r2SCAN+rVV10 with HSE06 band edges predicts that a GeO$_{2}$ (100) (P4$_{2}$/mnm)/SrNb$_{2}$O$_{6}$ (101) (P2$_{1}$/c) junction has a valence offset (film less substrate) of 0.155 eV and a conduction offset (film less substrate) of -0.606 eV.
r2SCAN+rVV10 with HSE06 band edges gives a BaSnO$_{3}$ (110) (Pm-3m)/La$_{2}$O$_{2}$Te (103) (I4/mmm) junction a valence offset (film less substrate) of -2.59 eV and a conduction offset (film less substrate) of -2.63 eV.